DFT results

At the PBE level, KLiH2Te2 (Pm) (+1.6% uniaxial strain along [001], other dimensions held) shows a mean distance to the nearest neighbour of 2.034 Å, a shortest distance from Li to its first shell of neighbours of 2.352 Å and a longest distance from Li to its first shell of neighbours of 2.460 Å.
At the r2SCAN level, La2TiN2S2 (P-6m2) (on the lattice of La2ZrN2S2) shows a mean distance to the nearest neighbour of 2.495 Å and a mean distance from the Ti site to its 3 nearest neighbours of 2.144 Å.
According to PBEsol, PbSi3C3Sn (P3m1) (on the lattice of GeSi3C3Sn) has a mean distance to the nearest neighbour of 1.971 Å and a mean distance from the Pb site to its 4 nearest neighbours of 2.553 Å.
According to LDA, tetragonal BaPbZr₂O₆ (P4/mmm, no. 123) (uniaxial [110] strain of -4.5%, laterally clamped) has a mean distance to the nearest neighbour of 2.187 Å, a shortest distance from Zr to its first shell of neighbours of 2.023 Å and a longest distance from Zr to its first shell of neighbours of 2.088 Å.
At the r2SCAN level, rhombohedral AuCrO₂ (R-3m, no. 166) (using the AgCrO₂ cell parameters) shows a mean distance to the nearest neighbour of 2.021 Å and a mean distance from the Au site to its 2 nearest neighbours of 2.095 Å.
According to PBE, orthorhombic BaSrF₄ (Pmn2₁, no. 31) (strained +1.2% in shear between [010] and [100]) has a mean distance to the nearest neighbour of 2.522 Å, a shortest distance from Sr to its first shell of neighbours of 2.454 Å and a longest distance from Sr to its first shell of neighbours of 2.689 Å.
At the PBE level, MgZnO2 (R-3m) (+2% biaxial strain in the (0001) plane, other dimensions held) shows a mean distance to the nearest neighbour of 2.166 Å, a shortest distance from Zn to its first shell of neighbours of 2.187 Å and a longest distance from Zn to its first shell of neighbours of 2.197 Å.
At the PBEsol level, tetragonal Cs₂PbSnCl₆ (P4/m, no. 83) (uniaxial [110] strain of -3%, laterally clamped) shows a mean distance to the nearest neighbour of 2.902 Å, a shortest distance from Cl to its first shell of neighbours of 2.719 Å and a longest distance from Cl to its first shell of neighbours of 2.835 Å.
At the PBE level, Sr2ScRuO6 (R-3) (on the lattice of Sr2LaRuO6) shows a mean distance to the nearest neighbour of 2.205 Å and a mean distance from the Sc site to its 6 nearest neighbours of 2.220 Å.
At the PBEsol level, a freestanding sheet of In₃GaS₄ (strained +0.5% along both in-plane axes) shows a mean distance to the nearest neighbour of 2.451 Å, a height between the outermost atoms of 5.126 Å and a longest distance from Ga to its first shell of neighbours of 2.627 Å.
According to PBE, zinc-blende gallium bismuthide (ε_biax = -3% in the (110) plane, all other strains zero) has a mean distance to the nearest neighbour of 2.733 Å, a shortest distance from Bi to its first shell of neighbours of 2.733 Å and a longest distance from Bi to its first shell of neighbours of 2.745 Å.
At the PBE level, orthorhombic BaSrSb (Imm2, no. 44) (using the BaSrBi cell parameters) shows a mean distance to the nearest neighbour of 3.532 Å and a mean distance from the Sb site to its 9 nearest neighbours of 3.706 Å.